Computed values

crystal  case  theory  remark  ¹⁷O quadrupolar coupling constant C_Q [MHz]  η (EFG)
InGaZnO4 in the amorphous state  O atom (neighbours Zn at 2.09 Å (which has 5 O), In at 2.14 Å (5 O), In at 2.15 Å (4 O), In at 2.15 Å (5 O); 2.48 Å from the defect) at an O vacancy holding two H (charge 0; as two H on metals; the missing O was bonded to 3 In and 1 Zn; nearest metals Zn at 1.9 Å, In at 2.2 Å, In at 2.2 Å, In at 2.3 Å and Zn at 3.0 Å)  LAK on r2SCAN geometries  such values missed their lab check; a learned potential made the glass  1.50  0.62